According to PBE, Li2SbPO6 in R-3 has a hole mass (harmonic mean over directions) of 2.165 m_e.

According to PBE, CaSrSn2O6 in P4/mmm (remark: doubtful) has a hole mass (harmonic mean over directions) of 1.042 m_e.

According to GFN1-xTB (tight binding), ordered WS1.25Se0.75 in Pm (-0.5% equibiaxial strain in (001)) (remark: doubtful) has a hole mass (harmonic mean over directions) of 1.132 m_e.

According to PW91, In4S5Se in C2 has a hole mass (harmonic mean over directions) of 0.668 m_e.

At the r²SCAN level, Pb3Ti2SnO9 in Pm (remark: doubtful) shows a hole mass (harmonic mean over directions) of 0.619 m_e.

According to r²SCAN+SOC, Li7TaO6 in R3 has a hole mass (harmonic mean over directions) of 1.201 m_e.

At the rev-vdW-DF2 level, SnBr2 in Pnma (-1.2% biaxial strain in the (001) plane) (remark: doubtful) shows a hole mass (harmonic mean over directions) of 1.739 m_e.

According to PBE, Li6SiWO8 in Pm (remark: doubtful) has a hole mass (harmonic mean over directions) of 6.364 m_e.

According to PW91, CuPt-type In0.5Ga0.5P (ε = +1.5% along [0001], all other strain components zero) has a hole mass (harmonic mean over directions) of 0.115 m_e, an energy relative to the unstrained cell of 2.233 meV/atom and a uniaxial stress, positive in tension of 2.017 GPa.

At the PBE level, NaLiC2 in C2 (remark: doubtful) shows a hole mass (harmonic mean over directions) of 3.657 m_e.

At the PW91 level, Ge6SSe2Te3 in C2 (remark: doubtful: the gap is so narrow that the bands may be inverted) shows a hole mass (harmonic mean over directions) of 0.119 m_e.

At the PBE level, Sr2HfSnO6 in P4/mbm (remark: doubtful) shows a hole mass (harmonic mean over directions) of 2.240 m_e.